First-principles data

[HSE06 hybrid DFT] monoclinic HfO2, H–N defect pair (H_i–N_i), spin state with total moment 0 μB for defect charge 0 and 1 μB for defect charge -1 (remark: one charge is never the lowest (negative U); the host also self-traps holes; such values missed their lab check): emission bandwidth at 0 K for hole capture by a center of charge -1 = 0.61 eV